{"compound": "gaseous AlMe3(OH2)", "system": "name: aquatrimethylaluminium", "method": "ωB97M-V//ωB97X-D3(BJ)", "remark": "more diffuse functions might bind the anion more", "H 1s character of the added electron's orbital in the geometry-optimised anion [%]": 21, "Al 3p character of the added electron's orbital in the geometry-optimised anion [%]": 16, "O 2s character of the added electron's orbital in the geometry-optimised anion [%]": 7, "proportion of the added electron's orbital lying outside the occupied shells of the free atoms at the optimized anion geometry [%]": 52, "root-mean-square radius of the excess electron's orbital at the optimized anion geometry [Å]": 3.2}
{"compound": "gaseous SnH3Et", "system": "name: ethyltrihydridotin", "method": "ωB97M-V//ωB97X-D3(BJ)", "remark": "the ion is at best metastable", "H 1s character of the added electron's orbital in the geometry-optimised anion [%]": 41, "Sn 5p character of the added electron's orbital in the geometry-optimised anion [%]": 36, "Sn 5s character of the added electron's orbital in the geometry-optimised anion [%]": 15, "proportion of the added electron's orbital lying outside the occupied shells of the free atoms at the optimized anion geometry [%]": 8, "root-mean-square radius of the excess electron's orbital at the optimized anion geometry [Å]": 2.3}
{"compound": "gaseous Mo(CO)3(PH3)", "system": "name: tricarbonyl(phosphine)molybdenum", "method": "ωB97M-V//ωB97X-D3(BJ)", "H 1s character of the added electron's orbital in the geometry-optimised anion [%]": 5, "proportion of the added electron's orbital lying outside the occupied shells of the free atoms at the optimized anion geometry [%]": 16, "root-mean-square radius of the excess electron's orbital at the optimized anion geometry [Å]": 2.3}